r2SCAN+rVV10 predicts that a free-standing (10-10) film of 10 cation layers cut from α (corundum, R-3c) Ga2O3 (indexed on a 5.0 × 5.0 × 13.4 Å cell, bare) (remark: the same calculation in HSE06 missed its lab check; the k-mesh can miss a band edge) has an ionisation energy from the bulk band edge (mean of both faces) of 7.80 eV. DFT (r2SCAN) gives the recoil ejection of ZnCl from the surface of bare a-InGaZnO<sub>4</sub> modified by 2:1 Cl-for-O replacement (0.9/nm²) (outward-normal kick to the whole ZnCl group incl. shared ligands, 2 Zn-O, 1 Zn-Cl and 1 Cl-Zn bonds to the surface, Zn 1.37 Å below the highest atom, 1.16 nm² cell, 0 K) (remark: not checked against measurements; a learned potential made the glass) an unrelaxed binding energy of ZnCl (cost of removal as a neutral unit, all atoms fixed) of 6.66 eV. harmonic transition-state theory on rev-vdW-DF2 gives the loss of one O atom from adsorbed N<sub>2</sub>O to the Ru(0001) surface, leaving N<sub>2</sub>* and O*, at a PF<sub>3</sub> precoverage of 2.9 per nm² (in-plane cell area 1.02 nm²) (remark: this method missed its lab check on clean surfaces' barriers) a log10 of the forward rate constant in s⁻¹ at 200 °C of 11.6, a log10 of the forward rate constant in s⁻¹ at 300 °C of 11.8, a log10 of the forward rate constant in s⁻¹ at 400 °C of 12.0, a 300 °C reverse rate constant per site at unit coverages, log10(k/s⁻¹) of -14.1 and a log10(reaction probability per collision from the gas) at 300 °C, site blocking by the layer ignored of 0.0. HISS predicts that a Cu atom occupying an Al lattice site in alpha-aluminium oxide (μ<sub>tot</sub>(q = +1) = 1 μB, μ<sub>tot</sub>(q = 0) = 2 μB) (remark: such values missed their lab check) has a FWHM at 0 K of the luminescence from electron capture by a centre of charge +1 of 0.72 eV.